1. CH3OH on the Ru(0001) surface at a hexafluoroacetylacetonate precoverage of 1.3 nm⁻², 1.59 nm² cell, hfac: hexafluoroacetylacetonate: RPBE//rev-vdW-DF2 (remark: the same calculation in rev-vdW-DF2 missed its lab check on clean surfaces) adsorption energy, with more negative values meaning stronger binding -0.32 eV